First-principles data

HSE06 predicts that TlLiTe2 [I-42d] has a theoretical band gap of 1.4 eV.